Computed values

When F at the coincidence interface of Ru(0001) with O-terminated α-quartz SiO2(0001) (one solute atom per 0.82 nm², matched at 13:4 surface cells, rotated by 13.9°, SiO2 strained by -0.9% and -0.9%) is calculated with RPBE (remark: not checked against measurements; an idealized interface, with no sites tried inside the SiO2; a lower, rearranged form isn't counted; may depend strongly on the coverage), the solute binding energy at the most stable site relative to a substitutional site in bulk Ru, negative if bound is -3.79 eV.
When Cl2 on pristine cubic (bixbyite) Y2O3(111) (undissociated, 0.52 molecules/nm²) is calculated with rev-vdW-DF2//r²SCAN+rVV10 (remark: not checked against measurements; at best metastable, as a reacted form is lower in r2SCAN+rVV10), the E_ads (negative for stable adsorption) is -0.96 eV.
When the etch step *PdBr + *Br → PdBr2(g) (the Pd is an adatom, and takes Br from the terrace) on Pd(111) with a terrace Br coverage of 3.8 nm⁻² (simulation cell with a 1.05 nm² cross-section parallel to the surface) is calculated with r²SCAN+rVV10 (remark: r2SCAN+rVV10's magnetism here may be an artefact; the saddle may be that of another motion), the QTAIM charge of the reacting Br atom in the transition state is -0.31 e.
When bromine at an interstitial site in cubic trimolybdenum silicide in #223 (ground-state site, Br next to 1 Si and 3 Mo, Si displaced from lattice positions, reference Br2(g)) is calculated with PBEsol on rescaled r²SCAN geometries (remark: not checked against measurements; the small cell strains the interstitial, raising its energy), the solution energy without ZPE correction is 9.46 eV and the impurity solution energy after r2SCAN zero-point correction is 9.50 eV.
We ran r²SCAN+rVV10 on one Ne atom in amorphous La2Si2O7 (at one cell's bottleneck, centred 1.87 Å from the nearest atom of the undisturbed glass, closest contact Ne to O 2.37 Å, at the transition state) (remark: a learned potential made the glass; bonds of the glass change; the gas only turns or shifts at the saddle; the top is approximate, as no saddle converged) and found that its net charge on the Ne atom by Bader partitioning is -0.05 e, its largest atomic displacement u_max (glass atoms only) is 1.27 angstrom and its strain energy E_strain of the host glass is 0.84 eV.
We ran r²SCAN on PBEsol geometries on site-exchange disorder in cubic trichromium silicide in #223 (chemical long-range order 0.75 (1 ordered, 0 random), spin-polarized from a ferromagnetic start) (remark: this functional tends to overestimate metals' moments) and found that its density of states at the Fermi level is 0.72 states/(eV atom) and its per-atom energy increase over the pristine crystal is 0.128 eV/atom.
We ran PBEsol ΔSCF on r²SCAN+rVV10 geometries on a Si atom (bonded to N and 3 C) of intact adsorbed SiMe3(NMe2) on clean surface of Al2O3 in the amorphous phase (surface concentration Γ = 0.90 nm⁻²) (remark: its lab check passed, but had no case like this; one small patch, and a learned potential made the glass; at best metastable, as a reacted form is lower) and found that its Si 2p3/2 binding energy (referenced to the vacuum level of the adsorbate-free surface, calibrated to one measured line) is 106.85 eV.
We ran PBEsol ΔSCF on r²SCAN+rVV10 geometries on a B atom (in BHO; bonded to O, and to 2 O of the surface) of the adsorbed product of the step O-H* + O-B(OH)2* → (O)2B(OH)* + H2O (earlier: BCl3 binds at O-H and loses Cl as HCl, then H2O replaces the grafted group's Cl with OH, releasing HCl (twice)) on amorphous SiO2 with 4.1 OH groups/nm² (surface concentration Γ = 0.69 nm⁻²) (remark: not checked against measurements; one small patch, and a learned potential made the glass; the surface is metastable, as it has a lower form; the product may have lower forms) and found that its B 1s BE shift from B with 3 bonded Cl neighbors in BCl3 vapor is -0.88 eV.
We ran RPBE//rev-vdW-DF2 on SiCl2F* → SiCl2* + F* on Co/Si-terminated CoSi2(110) (remark: not checked against measurements) and found that its reaction energy E_rxn, non-interacting separate adsorbates is 0.23 eV.
We ran HSE06 on Si on In's site next to Zn on In's site in bixbyite In2O3 in Ia-3 (charge +1, spin 1/2, on the In site with 6 O at a mean 2.19 Å and the In site with 6 O at a mean 2.19 Å, about C1 symmetry, nucleus: In with 6 O at 2.14 to 2.41 Å, 2.19 Å from the atom with the most spin) (remark: a lower, rearranged state exists; the isotropic part lacks core polarization) and found that its A_iso(¹¹⁵In) is -87.8 MHz and its axial component of the ¹¹⁵In hyperfine tensor, (A∥ − a_iso)/2 is 1.07 MHz.
We ran harmonic transition-state theory on r²SCAN+rVV10//rev-vdW-DF2 on the elementary step cyclo[CH2CH2CHCHCH2CHCHCH]* → cyclo[CH2CHCHCH2CHCHCHCH]* + H* on the Rh(100) surface (remark: the same calculation in rev-vdW-DF2 missed its lab check on barriers) and found that its log10(kf/s⁻¹) at 200 °C is 11.3, its log10(kf/s⁻¹) at 300 °C is 11.5, its log10(kf/s⁻¹) at 400 °C is 11.7 and its log10 of the reverse rate coefficient in s⁻¹ per surface site at 300 °C, for unit coverages of the reacting species is 3.9.
When an In atom (bonded to 6 O at 2.07 to 2.37 Å) in amorphous In-Zn oxide (In:Zn = 2:1) (defect-free, quenched sample 6) is calculated with LAK on r²SCAN geometries (remark: such values missed their lab check, which had only other elements; a learned potential made the glass), the quadrupole coupling constant C_Q of ¹¹⁵In is -259 MHz.
We ran HSE06+D3(BJ) on an O vacancy in the near-interface region of amorphous SiO2 on a single MoS2 layer (3.5 Å deep in the a-SiO2 layer measured from interface 2, bonded to 2 Si) (remark: one site in one model; includes a wider rearrangement of the stack; not converged with the cell's size; this method missed its lab check; includes rebonding) and found that its total mass-weighted displacement, +2/0 is 18.2 amu^½ Å.
We ran LAK on r²SCAN geometries on an In atom (bonded to 5 O at 2.07 to 2.34 Å) in amorphous In-Ga oxide (In:Ga = 2:1) (defect-free, quenched sample 6) (remark: such values missed their lab check, which had only other elements; a learned potential made the glass) and found that its quadrupole coupling constant C_Q of ¹¹⁵In is -129 MHz.
We ran r²SCAN+rVV10 on perovskite SrTiO3 with 1 In for Ti and 1 Nb for Ti in 8 formula units (lowest arrangement found, stress-free, space group P1) (remark: not checked against measurements) and found that its O weight at the valence band maximum (VBM) is 0.97, its Ti contribution to the conduction band minimum is 0.74, its Nb contribution to the conduction band minimum is 0.18 and its O contribution to the conduction band minimum is 0.06.
When the N_O substitutional defect near the SiO2/Al0.25Ga0.75N interface, polar-face model (5.6 Å into the amorphous SiO2 from interface 1, the metal face, (0001), of Al0.25Ga0.75N against SiO2, at a site bonded to 2 Si, Fermi level at the VBM of Al0.25Ga0.75N, against N2 molecules and O2 molecules) is calculated with HISS (remark: one site in one model; not checked against measurements), the formation energy (q = +1) is 4.19 eV, the formation energy (q = 0) is 5.14 eV and the formation energy (q = -1) is 8.28 eV.
When substitutional niobium on the aluminum site in monoclinic Al7BN8 in #8 (atomically ordered alloy, substitution at the 4b Wyckoff site, 4 neighbouring N atoms, average site–N distance 1.90 Å) is calculated with r²SCAN with HSE06 band edges (remark: the carriers may be the host's own; a charge may not be stable), the minimum stable charge q_min is -2 e.
We ran harmonic transition-state theory on RPBE//rev-vdW-DF2 on the reaction IrCl(CO)3* → IrCl(CO)2* + CO* on Si-terminated IrSi(011) (axes b < a < c) precovered with 7.6 Si per nm² (1.57 nm² of surface per periodic cell) (remark: an adsorbed state may be short-lived; it may split as it lands; only an estimate, as no saddle converged; may be too fast, as any rise to the separated fragments isn't counted) and found that its log10(kf/s⁻¹) at 200 °C is 11.6, its log10(kf/s⁻¹) at 300 °C is 12.3 and its log10(kf/s⁻¹) at 400 °C is 12.8.
We ran ωB97M-V/SMD//B3LYP-D4 on the aqueous cleavage of the Ge-O bond of Ge(OH)3-OGe(OH)3 (a cluster model of GeO2) by water (6 further explicit waters, in pure water, associative path) (remark: this method missed its lab check) and found that its in vacuo electronic energy contribution to the free energy of activation at 25 °C is -61.1 kJ/mol, its continuum solvation term of the activation Gibbs energy ΔG‡ at 25 °C is 19.0 kJ/mol, its zero-point component ΔE_ZPE of the Gibbs activation energy at 25 °C is 18.6 kJ/mol, its thermal contribution to the activation enthalpy (excluding zero-point energy) at 25 °C is -9.3 kJ/mol and its activation entropy term −TΔS‡ at 25 °C is 73.1 kJ/mol.
When the gas-phase ligand exchange SiH2(CH3)(N(CH3)2) + AlH3 → SiH3N(CH3)2 + AlH2(CH3) is calculated with PW6B95-D3(BJ)//ωB97X-D3(BJ) (remark: not checked against measurements), the ΔH‡ (298 K, singlet path, vs. separated reactants) is 42.3 kJ/mol.
When the aqueous cleavage of the Si-N bond of Si(NHSiH3)(NH2)2-NH2 (a cluster model of silicon nitride) by F⁻ with NH4⁺ (3 further explicit waters, etchant at 1 mol/L, its parts already together, associative path) is calculated with ωB97M-V/C-PCM//B3LYP-D4 (remark: this method missed its lab check), the Gibbs free energy of the reactant complex relative to the separated reactants at 25 °C is 31.2 kJ/mol, the Gibbs energy of activation Δ‡G for TS1 measured from the isolated reactants (formation of the Si-F bond, 25 °C) is 43.5 kJ/mol, the ΔG(INT) vs. separated reactants (adduct, 25 °C) is -12.3 kJ/mol, the ΔG‡(TS2) with respect to the separated reactants for Si–N bond scission at 25 °C is 10.7 kJ/mol and the Gibbs free energy of the product complex relative to the separated reactants at 25 °C is -59.1 kJ/mol.
When gaseous Zr(NMe2)(OH) (name: (dimethylamido)(hydroxo)zirconium) is calculated with binary-encounter-Bethe (BEB) theory on G0W0 levels//ωB97X-D3(BJ) (remark: not checked against measurements; a ground state's spin is unsure; spin-contaminated), the ⟨σ_ion v⟩ for Maxwellian electrons at kT_e = 2 eV is 2.9e-15 m³/s, the ⟨σ_ion v⟩ for Maxwellian electrons at kT_e = 3 eV is 1.2e-14 m³/s, the ⟨σ_ion v⟩ for Maxwellian electrons at kT_e = 5 eV is 4.4e-14 m³/s and the ⟨σ_ion v⟩ for Maxwellian electrons at kT_e = 10 eV is 1.6e-13 m³/s.
We ran r2SCAN on substitutional tantalum on the aluminum site in cubic AlSc in #221 and found that its QTAIM atomic charge q(Ta) is -1.29 e, its local magnetic moment on Ta is 0 Bohr magnetons, its defect relaxation volume is 5.2 Å3, its nearest Ta–Sc separation is 2.93 angstrom and its nearest Ta–Al separation is 3.24 angstrom.
We ran TASK on r²SCAN geometries on molybdenum-doped cubic-phase SrTiO3 (Pm-3m) (Mo on 3.7% of Ti sites, 6.2×10²⁰ Mo atoms per cm³) (periodic array of neutral dopants, at the undoped r2SCAN lattice, site symmetry 4/mmm, no spin-orbit coupling) (remark: not checked against measurements; another form is close in energy, and other methods may prefer it) and found that its magnetic moment per dopant atom is 2 Bohr magnetons, its Mo magnetic moment is 1.34 Bohr magnetons and its magnetic moment on the atoms neighboring Mo is -0.05 Bohr magnetons.